First-principles data

DFT (r2SCAN) run on AgBiOS in Pcca finished: oxygen 2p occupation number per atom = 4.9, centroid of the occupied O 2p PDOS (E_VBM = 0) = -3.64 eV, sulfur 3p occupation number per atom = 4.9, centroid of the occupied S 3p PDOS (E_VBM = 0) = -2.11 eV
DFT (r2SCAN) run on HfOZr in P3m1 finished: hafnium 5d occupation number per atom = 2.7, Hf 5d-band center vs. E_F (occupied states) = -2.36 eV, zirconium 4d occupation number per atom = 2.9, Zr 4d-band center vs. E_F (occupied states) = -2.11 eV, oxygen 2p occupation number per atom = 4.9, O 2p-band center vs. E_F (occupied states) = -7.30 eV
DFT (r2SCAN) run on Ga2Rh5Y2Zn in P4/mbm finished: yttrium 4d occupation number per atom = 2.0, Y 4d-band center vs. E_F (occupied states) = -2.73 eV, rhodium 4d occupation number per atom = 8.5, Rh 4d-band center vs. E_F (occupied states) = -2.27 eV, zinc 3d occupation number per atom = 10, Zn 3d-band center vs. E_F (occupied states) = -6.78 eV
DFT (r2SCAN) run on CoCuHfRh in Pmmm finished: hafnium 5d occupation number per atom = 3.1, Hf 5d-band center vs. E_F (occupied states) = -3.27 eV, cobalt 3d occupation number per atom = 7.9, Co 3d-band center vs. E_F (occupied states) = -2.00 eV, rhodium 4d occupation number per atom = 8.4, Rh 4d-band center vs. E_F (occupied states) = -3.10 eV
DFT (r2SCAN) run on Co4Ho5Si14 in P2_1/c finished: holmium 5d occupation number per atom = 2.4, Ho 5d-band center vs. E_F (occupied states) = -3.08 eV, cobalt 3d occupation number per atom = 8.0, Co 3d-band center vs. E_F (occupied states) = -2.19 eV, silicon 3p occupation number per atom = 2.8, Si 3p-band center vs. E_F (occupied states) = -3.78 eV
DFT (r2SCAN) run on GeMgNa2Se4 in I-42m finished: germanium 4s occupation number per atom = 1.3, centroid of the occupied Ge 4s PDOS (E_VBM = 0) = -9.15 eV, germanium 4p occupation number per atom = 2.3, selenium 4p occupation number per atom = 4.9, centroid of the occupied Se 4p PDOS (E_VBM = 0) = -1.83 eV
DFT (r2SCAN) run on CaWN3 in C2/m finished: tungsten 5d occupation number per atom = 3.6, centroid of the occupied W 5d PDOS (E_VBM = 0) = -4.24 eV, nitrogen 2p occupation number per atom = 4.1, centroid of the occupied N 2p PDOS (E_VBM = 0) = -3.33 eV
r²SCAN+rVV10 run on (C12H10O4N2)Cl2 in C2 finished: carbon 2p occupation number per atom = 2.5, centroid of the occupied C 2p PDOS (E_VBM = 0) = -5.31 eV, hydrogen 1s occupation number per atom = 0.6, centroid of the occupied H 1s PDOS (E_VBM = 0) = -6.40 eV, oxygen 2p occupation number per atom = 4.6, centroid of the occupied O 2p PDOS (E_VBM = 0) = -3.77 eV
DFT (r2SCAN) run on AcO3PtRb in C2/m finished: rubidium 4p occupation number per atom = 5.9, centroid of the occupied Rb 4p PDOS (E_VBM = 0) = -11.21 eV, platinum 5d occupation number per atom = 8.3, centroid of the occupied Pt 5d PDOS (E_VBM = 0) = -2.83 eV, actinium 6d occupation number per atom = 1.2, centroid of the occupied Ac 6d PDOS (E_VBM = 0) = -3.79 eV
DFT (r2SCAN) run on As2GeZn in P-4m2 finished: zinc 3d occupation number per atom = 10, Zn 3d-band center vs. E_F (occupied states) = -7.17 eV, germanium 4s occupation number per atom = 1.4, Ge 4s-band center vs. E_F (occupied states) = -9.64 eV, germanium 4p occupation number per atom = 2.4, arsenic 4s occupation number per atom = 1.7
DFT (r2SCAN) run on CoMoNbTi in F-43m finished: cobalt 3d occupation number per atom = 7.7, Co 3d-band center vs. E_F (occupied states) = -2.34 eV
DFT (r2SCAN) run on Ga2MgY in P4/mmm finished: yttrium 4d occupation number per atom = 2.5, Y 4d-band center vs. E_F (occupied states) = -2.07 eV, gallium 4s occupation number per atom = 1.2, Ga 4s-band center vs. E_F (occupied states) = -6.13 eV, gallium 4p occupation number per atom = 2.4, Ga 4p-band center vs. E_F (occupied states) = -2.37 eV
DFT (r2SCAN) run on InLa2Sn in Amm2 finished: lanthanum 5d occupation number per atom = 2.1, La 5d-band center vs. E_F (occupied states) = -1.51 eV, lanthanum 4f occupation number per atom = 0.1, La 4f-band center vs. E_F (occupied states) = -1.20 eV, indium 5s occupation number per atom = 1.2, In 5s-band center vs. E_F (occupied states) = -5.34 eV
DFT (r2SCAN) run on Mn3Ga in P4mm finished: manganese 3d occupation number per atom = 5.7, Mn 3d-band center vs. E_F (occupied states) = -2.72 eV, gallium 4s occupation number per atom = 1.4, Ga 4s-band center vs. E_F (occupied states) = -7.12 eV, gallium 4p occupation number per atom = 2.9, Ga 4p-band center vs. E_F (occupied states) = -3.26 eV
DFT (r2SCAN) run on GaHfRu in P-62m finished: hafnium 5d occupation number per atom = 2.9, Hf 5d-band center vs. E_F (occupied states) = -2.48 eV, ruthenium 4d occupation number per atom = 7.4, Ru 4d-band center vs. E_F (occupied states) = -2.30 eV, gallium 4s occupation number per atom = 1.1, Ga 4s-band center vs. E_F (occupied states) = -6.96 eV
r²SCAN+U run on Br6NaPuV in P-31c finished: plutonium 6d occupation number per atom = 1.8, plutonium 5f occupation number per atom = 5.3, centroid of the occupied Pu 5f PDOS (E_VBM = 0) = -1.05 eV, vanadium 3d occupation number per atom = 3.6, centroid of the occupied V 3d PDOS (E_VBM = 0) = -0.71 eV, bromine 4p occupation number per atom = 5.4
DFT (r2SCAN) run on Sc2FeCo2 in Immm finished: scandium 3d occupation number per atom = 1.9, Sc 3d-band center vs. E_F (occupied states) = -1.97 eV, iron 3d occupation number per atom = 6.7, Fe 3d-band center vs. E_F (occupied states) = -2.66 eV, cobalt 3d occupation number per atom = 7.9, Co 3d-band center vs. E_F (occupied states) = -2.17 eV
DFT (r2SCAN) run on Ba2BrGdO3 in P4/nmm finished: barium 5p occupation number per atom = 5.9, centroid of the occupied Ba 5p PDOS (E_VBM = 0) = -11.34 eV, gadolinium 5d occupation number per atom = 1.5, centroid of the occupied Gd 5d PDOS (E_VBM = 0) = -1.93 eV, gadolinium 4f occupation number per atom = 7.1, centroid of the occupied Gd 4f PDOS (E_VBM = 0) = -1.77 eV
r²SCAN+rVV10 run on C14H12N4O2S in P-1 finished: carbon 2p occupation number per atom = 2.7, centroid of the occupied C 2p PDOS (E_VBM = 0) = -4.94 eV, hydrogen 1s occupation number per atom = 0.6, centroid of the occupied H 1s PDOS (E_VBM = 0) = -6.10 eV, oxygen 2p occupation number per atom = 4.7, centroid of the occupied O 2p PDOS (E_VBM = 0) = -4.31 eV
r²SCAN+rVV10 run on PuSe3Th2 in P-3m1 finished: thorium 6d occupation number per atom = 2.8, thorium 5f occupation number per atom = 0.6, Th 5f-band center vs. E_F (occupied states) = -1.89 eV, plutonium 6d occupation number per atom = 2.1, plutonium 5f occupation number per atom = 5.6, Pu 5f-band center vs. E_F (occupied states) = -0.82 eV
DFT (r2SCAN) run on Zn2GaTaN4 in Pmn21 finished: zinc 3d occupation number per atom = 10, centroid of the occupied Zn 3d PDOS (E_VBM = 0) = -5.16 eV, gallium 4s occupation number per atom = 0.8, centroid of the occupied Ga 4s PDOS (E_VBM = 0) = -8.33 eV, gallium 4p occupation number per atom = 1.0, centroid of the occupied Ga 4p PDOS (E_VBM = 0) = -3.58 eV
r²SCAN+rVV10 run on Ba(SCN)Cl·H2O in Pnma finished: barium 5p occupation number per atom = 6.0, centroid of the occupied Ba 5p PDOS (E_VBM = 0) = -10.59 eV, carbon 2p occupation number per atom = 2.1, centroid of the occupied C 2p PDOS (E_VBM = 0) = -3.44 eV, oxygen 2p occupation number per atom = 5.1, centroid of the occupied O 2p PDOS (E_VBM = 0) = -3.84 eV
r²SCAN+rVV10 run on C16H12N2S3 in P-1 finished: carbon 2p occupation number per atom = 2.8, centroid of the occupied C 2p PDOS (E_VBM = 0) = -4.88 eV, hydrogen 1s occupation number per atom = 0.7, centroid of the occupied H 1s PDOS (E_VBM = 0) = -5.69 eV, nitrogen 2p occupation number per atom = 3.6, centroid of the occupied N 2p PDOS (E_VBM = 0) = -3.65 eV
r²SCAN+rVV10 run on La4P5Th in I4/m finished: phosphorus 3p occupation number per atom = 3.8, P 3p-band center vs. E_F (occupied states) = -2.37 eV
r²SCAN+rVV10 run on Cl10Cs3ORe2 in I4/mmm finished: cesium 5p occupation number per atom = 6.0, centroid of the occupied Cs 5p PDOS (E_VBM = 0) = -7.31 eV, rhenium 5d occupation number per atom = 4.8, centroid of the occupied Re 5d PDOS (E_VBM = 0) = -3.67 eV, oxygen 2p occupation number per atom = 4.6, centroid of the occupied O 2p PDOS (E_VBM = 0) = -5.84 eV
r²SCAN+rVV10 run on C5H18B9N in P-1 finished: carbon 2p occupation number per atom = 2.9, centroid of the occupied C 2p PDOS (E_VBM = 0) = -5.33 eV, hydrogen 1s occupation number per atom = 0.8, centroid of the occupied H 1s PDOS (E_VBM = 0) = -4.50 eV, boron 2p occupation number per atom = 2.3, centroid of the occupied B 2p PDOS (E_VBM = 0) = -3.68 eV
DFT (r2SCAN) run on Ag5Cu2La5 in C2/m finished: silver 4d occupation number per atom = 9.7, Ag 4d-band center vs. E_F (occupied states) = -5.27 eV
DFT (r2SCAN) run on Al3Ca2Rh in P6_3/mmc finished: rhodium 4d occupation number per atom = 8.6, Rh 4d-band center vs. E_F (occupied states) = -2.29 eV, aluminum 3p occupation number per atom = 2.6, Al 3p-band center vs. E_F (occupied states) = -2.55 eV
r²SCAN+rVV10 run on Ba2ZnGa in R3m finished: gallium 4p occupation number per atom = 3.6, Ga 4p-band center vs. E_F (occupied states) = -1.56 eV
DFT (r2SCAN) run on NbRh2 in Pnma finished: niobium 4d occupation number per atom = 4.0, Nb 4d-band center vs. E_F (occupied states) = -3.16 eV, rhodium 4d occupation number per atom = 8.2, Rh 4d-band center vs. E_F (occupied states) = -3.05 eV
DFT (r2SCAN) run on Ca3CuRh in Pmmn finished: rhodium 4d occupation number per atom = 9.0, Rh 4d-band center vs. E_F (occupied states) = -1.82 eV, copper 3d occupation number per atom = 9.9, Cu 3d-band center vs. E_F (occupied states) = -2.92 eV
r²SCAN+rVV10 run on Pb9TiO11 in P4 finished: oxygen 2p occupation number per atom = 4.9, centroid of the occupied O 2p PDOS (E_VBM = 0) = -2.59 eV